Calculations on F on N's site next to Li on Ga's site in wurtzite GaN [P63mc] (charge 0, Cs symmetry, local vibrational mode: the 4th highest of 6, in a phonon gap) with DFT-r2SCAN (remark: its lab check passed, but had no case like this) yield an isotope shift of the harmonic wavenumber (⁶Li in place of ⁷Li at the defect's Li) of 7.7 cm-1.
With DFT-r2SCAN, we obtain for a defect pair of a beryllium atom occupying a gallium lattice site and a calcium atom occupying a gallium lattice site in monoclinic Ga2O3 (charge 0, at a 6-fold site of Ga and a 4-fold site of Ga, C1 symmetry, local vibrational mode: the 2nd highest of 2, shared by the defect's O and Be) (remark: its lab check passed, but had no case like this) an isotope shift of the harmonic wavenumber (¹⁸O in place of ¹⁶O at the defect's O) of -10.6 cm-1 and an isotope shift of the harmonic wavenumber (¹⁸O in place of ¹⁶O at an O 1.51 Å from the defect's O) of -13.7 cm-1.
With DFT-r2SCAN, we obtain for a carbon atom occupying a sulfur lattice site in 2H-WS2 [#194] (2H polytype, at the measured lattice, charge -1, C3v symmetry, local vibrational mode: the 2nd highest of 2) an isotope shift of the harmonic wavenumber (¹³C in place of ¹²C at the defect's C) of -22.5 cm-1.
With DFT-r2SCAN, we obtain for a defect pair of a tantalum atom occupying a hafnium lattice site and an interstitial hydrogen atom in monoclinic HfO2 [#14] (charge -1, C1 symmetry, local vibrational mode: the highest of 3, mainly a stretch of Ta-H) an isotope shift of the harmonic wavenumber (D in place of the defect's H) of -510.8 cm-1 and a harmonic H/D wavenumber ratio (D in place of the defect's H) of 1.406.
Calculations on a defect pair of a silicon atom occupying a lanthanum lattice site and an interstitial hydrogen atom in A-La2O3 (charge -2, C1 symmetry, local vibrational mode: the 5th highest of 5, mainly a stretch of O-Si) with DFT-r2SCAN (remark: its lab check passed, but had no case like this; the structure may be metastable in r2SCAN) yield an isotope shift of the harmonic wavenumber (³⁰Si in place of ²⁸Si at the defect's Si) of -8.3 cm-1 and an isotope shift of the harmonic wavenumber (¹⁸O in place of ¹⁶O at an O 1.72 Å from the defect's Si) of -20.5 cm-1.
Calculations on a defect pair of substitutional silicon and an interstitial fluorine atom in Ge (at the measured lattice, charge -1, C3v symmetry, local vibrational mode: the 2nd highest of 2, 2-fold degenerate) with DFT-r2SCAN (remark: the cell may be too small; may depend on the cell's size and k-points) yield an isotope shift of the harmonic wavenumber (³⁰Si in place of ²⁸Si at the defect's Si) of -11.2 cm-1.
Calculations on a defect pair of a nitrogen atom occupying an oxygen lattice site and a nitrogen atom occupying an oxygen lattice site in cubic Y2O3 [#206] (charge +1, C2 symmetry, local vibrational mode: the only one, mainly a stretch of N-N) with DFT-r2SCAN (remark: its lab check passed, but had no case like this) yield an isotope shift of the harmonic wavenumber (¹⁵N in place of ¹⁴N at both of the defect's N) of -35.8 cm-1.
Calculations on a defect pair of a nitrogen atom occupying an oxygen lattice site and an interstitial lithium atom in O1 Zn1 (charge 0, Cs symmetry, local vibrational mode: the 6th highest of 6, mostly of atoms other than the defect's N and Li, in a phonon gap) with DFT-r2SCAN (remark: its lab check passed, but had no case like this) yield an isotope shift of the harmonic wavenumber (¹⁸O in place of ¹⁶O at an O 1.91 Å from the defect's Li) of -13.9 cm-1.
With DFT-r2SCAN, we obtain for a defect pair of a boron atom occupying a gallium lattice site and a vacancy on the arsenic sublattice in As1 Ga1 (charge +3, C3v symmetry, local vibrational mode: the highest of 2, 2-fold degenerate) an isotope shift of the harmonic wavenumber (¹⁰B in place of ¹¹B at the defect's B) of 27.7 cm-1.
With DFT-r2SCAN, we obtain for a defect pair of a carbon atom occupying an aluminum lattice site and a lanthanum atom occupying an aluminum lattice site in sapphire (Al2O3) (charge -1, C1 symmetry, local vibrational mode: the highest of 2) (remark: its lab check passed, but had no case like this) an isotope shift of the harmonic wavenumber (¹³C in place of ¹²C at the defect's C) of -24.1 cm-1.
Calculations on N on Se's site next to a vacancy of Se in 2H-WSe2 [P63/mmc] (2H polytype, at the measured lattice, charge -1, C1 symmetry, local vibrational mode: the highest of 4) with DFT-r2SCAN (remark: the ground state's spin is unsure) yield an isotope shift of the harmonic wavenumber (¹⁵N in place of ¹⁴N at the defect's N) of -19.8 cm-1.
Calculations on a defect pair of a chlorine atom occupying a carbon lattice site and an interstitial oxygen atom in 4H-SiC [#186] (4H polytype, charge 0, Cs symmetry, local vibrational mode: the only one found about its light atoms) with DFT-r2SCAN yield an isotope shift of the harmonic wavenumber (¹⁸O in place of ¹⁶O at the defect's O) of -23.9 cm-1.